DFT results

BaSrAl4 (F-43m, No. 216) by PBE -> volume 25 Å³/atom
K2TaNbO6 (R3m, No. 160) by r2SCAN (remark: without LO-TO splitting) -> highest Γ-point phonon frequency 914 1/cm
hafnium monophosphide (Fm-3m, No. 225) by linear response in PBEsol -> total EPC strength 0.67
Ta2N (P-31m) by r2SCAN -> unscreened plasma frequency ω_p from the r²SCAN functional 4.02 eV, r2SCAN resistivity of a square wire of width 8 nm at 300 K 27.8 uOhm cm, electrical resistivity due to phonon scattering at 77 K, calculated with Ziman's formula and the r2SCAN functional 4.88 uOhm cm, phonon-limited temperature coefficient of resistivity α (r2SCAN, 300 K) 0.369 % per K, Drude relaxation time at 300 K (r2SCAN) 10.3 fs, electrical resistivity anisotropy ratio (max/min) 2.18
AgAuH2S2 (Cmme, No. 67) by r2SCAN+D4 -> ΔH_f -0.1 eV/atom
KBeAs (Pnma, No. 62) by HSE06 -> volume 25 Å³/atom
Zr2Tl2Pb5C (P-3m1, No. 164) by r2SCAN, from the optical spectrum -> intraband plasma frequency 5.54 eV
ThBeGe (P63/mmc, No. 194) by PBEsol -> electrical resistivity due to phonon scattering at 300 K along the least resistive direction, with spin-orbit interaction 11.64 uOhm cm, ρ_max/ρ_min over crystal directions (SOC included) 1.35, phonon-limited resistivity at 77 K from the Ziman formula, including spin-orbit coupling 1.67 uOhm cm, relative temperature coefficient of the electron-phonon resistivity, d(ln ρ)/dT, at 300 K with spin-orbit coupling (SOC) 0.393 % per K, Drude scattering time τ at 300 K (with SOC) 43.7 fs, unscreened plasma energy ħω_p (PBEsol, spin-orbit interaction included) 2.96 eV